DFT results

4H-SiC [P63mc], Ge on Si's site, on the 2b site with 4 C neighbours at a mean 1.89 Å; r²SCAN; Bader charge of the Ge atom in charge state 0: 1.52 e